PBE+D3(BJ) run on W3HfS8 (space group No. 187), -3% (0001) biaxial strain finished: out-of-plane strain ε⊥ for the (0001) orientation = 0.890 %
PBE run on elpasolite dipotassium sodium hexafluoroaluminate, -0.75% (111) biaxial strain finished: lowest zone-centre optic mode frequency (negative when imaginary) = 43.14 cm-1, average ε∞ = 1.972, static refractive index n(0) averaged over directions = 1.404, optical anisotropy Δn (ne − no) = 0.000 [measured: unstrained K2NaAlF6 (elpasolite, Fm-3m): refractive index = 1.376 (at 589 nm)]
MEAM (force field) run on MnCo2 (space group P-3m1), at 7.5 GPa finished: lowest zone-centre optic mode frequency (negative when imaginary) = 113.3 cm-1
PBE run on Sn2ZrGeO8 (space group No. 25) finished: average electron effective mass = 0.21 m_0
MACE-MPA-0 (machine-learned potential) run on PdNiGe (space group No. 156) finished: polycrystalline shear modulus in the Voigt-Reuss-Hill approximation = 24.52 GPa, aggregate Young's modulus Y (VRH) = 69.08 GPa, C11 = 208.0 GPa, C12 = 153.5 GPa, C13 = 109.9 GPa, C33 = 110.9 GPa
PET-OMAD-S (machine-learned potential) run on ordered Hf0.8Ti0.2N (space group No. 12) (remark: without LO-TO splitting) finished: top zone-centre optical mode = 582 cm-1
PBEsol+D3(BJ) run on In3PAs2 (space group Imm2) finished: bulk elastic modulus = 63 GPa
PBEsol run on Si4CGe3 (space group No. 38), uniaxial strain ∥ [010]: -1% finished: volume per atom = 18.2 Å³/atom
PBE run on ordered W0.75Mo0.25O3 (space group No. 75) finished: E_f = -2.11 eV/atom
r²SCAN+D4 run on In2SeS (space group P-6m2) finished: calculated minimum direct band gap = 0.820 eV
SevenNet-l3i5 (machine-learned potential) run on MgSnZn2O4 (space group No. 156) finished: volume per atom = 13.9 Å³/atom
HSEsol run on bismuth sulfide bromide, 2D sheet, biaxial in-plane strain ε = +1.5% finished: calculated electronic band gap = 2.08 eV
revPBE run on In2NP (space group No. 156) finished: mean density of states in a window of roughly ±0.2 eV centred on EF = 0.120 states/eV per atom
PBE run on ZnFeNiO4 (space group Imma), -0.5% biaxial strain in the (100) plane finished: longest Ni bond length in the first coordination shell = 2.085 Å, out-of-plane strain ε⊥ for the (100) orientation = 0.468 %
r²SCAN+SOC run on BiAlAsSb (space group No. 160) finished: mean density of states in a window of roughly ±0.2 eV centred on EF = 0.462 states/eV per atom, mean Fermi velocity ⟨vF⟩ = 9.541 10⁵ m/s
MS2 run on Ba3Al2Si2 (space group Immm), -1.5% biaxial strain in the (100) plane finished: calculated electronic band gap = 0.00 eV